{"formula": "oxygen atom bound to the bare copper(111) surface", "case": "coverage of 1.14 nm⁻²", "xc": "vdW-DF2", "remark": "the same calculation in r2SCAN+rVV10 missed its lab check", "adsorbate binding energy E_b (more negative = stronger binding) [eV]": -4.49, "energy of adsorption from half an isolated O2 molecule [eV]": -1.80}
{"formula": "indium monophosphide", "case": "Cu_In, -2 charge state, excluding phonon scattering by free carriers", "xc": "r2SCAN + T-matrix and Boltzmann transport", "remark": "this method missed its lab check on dopants that give free carriers; the defect's scattering is probably a little low; the change in the bonds probably reaches beyond the atoms calculated", "lattice contribution to the thermal conductivity at 300 K with 1 × 10¹⁷ defects per cm³ [W/(m·K)]": 64.2, "phonon thermal conductivity at 300 K and a defect density of 1 × 10¹⁸ cm⁻³ [W/(m·K)]": 63.6, "phonon contribution to the thermal conductivity at 300 K with 1 × 10¹⁹ defects per cm³ [W/(m·K)]": 58.8, "lattice heat conductivity for 1 × 10²⁰ defects per cubic centimetre at 300 K [W/(m·K)]": 39.2, "phonon heat conductivity for 1 × 10²¹ defects per cubic centimeter at 300 K [W/(m·K)]": 18.1}
{"formula": "the gas-phase ion-pair formation e⁻ + ZrMeF → ZrF⁺ + CH3⁻ + e⁻", "xc": "CCSD(T)//ωB97X-D3(BJ)", "remark": "not checked against measurements; a ground state's spin is unsure", "E_th (thermochemical, 0 K) [eV]": 9.60}
{"formula": "Mg/Hf co-doped zinc-blende GaN (16.7% Mg and 16.7% Hf, as fractions of cation sites)", "case": "fully relaxed Ga32Mg8Hf8N48 supercell, one special quasi-random structure", "xc": "r2SCAN+rVV10", "volume per cation [Å^3]": 24.28}
{"formula": "pristine molybdenum (110) substrate", "case": "C atom (bonded to 3 H and C; one of 2 alike) of intact adsorbed Ru(EtCp)2, surface coverage 0.89 nm⁻²", "xc": "RPBE ΔSCF on r2SCAN+rVV10 geometries", "remark": "its lab check passed, but had no case like this; partly dissociated, with a bond stretched by over 18%", "C 1s core-electron binding energy (CEBE) from E_F on a scale anchored to one measured line [eV]": 284.65}
{"formula": "cubic gold", "sg": "Fm-3m, no. 225", "case": "Co_Au", "xc": "PBEsol + defect scattering theory", "remark": "the functionals differ widely", "dρ_0/dc (c → 0) [μΩ cm per at.%]": 6.37}
{"formula": "Pca2₁ HfO2 with 12.5% Ce on the cation sites", "case": "one Hf28Ce4O64 quasi-random supercell as a single-domain (111) film, equibiaxial strain of 0%, Voigt axes set with 1 on the long axis and 3 on the polarization vector counted from the fluorite structure", "xc": "r2SCAN+rVV10", "remark": "not checked against measurements", "C44 [GPa]": 91, "C55 [GPa]": 86, "C66 [GPa]": 123}
{"formula": "monoclinic zirconium(IV) oxide", "case": "C_i, charge +4, C1 symmetry, local vibrational mode: the highest of 4", "xc": "HSE06 at r2SCAN's lattice", "remark": "its lab check passed, but had no case like this; the structure may be metastable in r2SCAN", "harmonic vibrational wavenumber [cm⁻¹]": 1563}
{"formula": "gaseous OsI", "case": "name: osmium monoiodide", "xc": "ωB97M-V without VV10//ωB97X-D3(BJ)", "dipole moment [D]": 2.95}
{"formula": "gas-phase dissociative electron attachment e⁻ + InMe2(tBu) → InMe(tBu)⁻ + CH3", "xc": "ωB97M-V//ωB97X-D3(BJ)", "remark": "not checked against measurements", "E_th (thermochemical, 0 K) [eV]": 1.32}
{"formula": "amorphous In2O3", "case": "In atom (neighbours O at 2.15, 2.18, 2.19 and 2.42 Å; H at 1.80 Å; nearest metal In at 3.19 Å; 1.8 Å from the defect) at an O vacancy holding two H (charge +2; as one H on metal and a hydroxyl; the missing O was bonded to 4 In; nearest metals In at 2.0 Å, In at 2.3 Å, In at 2.4 Å, In at 3.0 Å and In at 3.7 Å)", "xc": "DFT (r2SCAN)", "remark": "such values missed their lab check, which had only other elements; a learned potential made the glass", "¹¹⁵In quadrupolar coupling constant C_Q [MHz]": -338, "electric-field-gradient (EFG) asymmetry η": 0.51}
{"formula": "2H-tungsten(IV) selenide", "sg": "P6_3/mmc, no. 194", "case": "nearest-neighbor Cl_Se–N_Se pair, 2H polytype, at the measured lattice, charge 0, atom: W with 1 N at 2.00 Å, 4 Se at 2.52 to 2.54 Å and 1 Cl at 2.54 Å, 2.0 Å from the defect", "xc": "HSE06 ΔSCF on r2SCAN geometries", "remark": "such values missed their lab check, which had only other elements", "W 4f XPS chemical shift relative to the defect-free host [eV]": 0.41}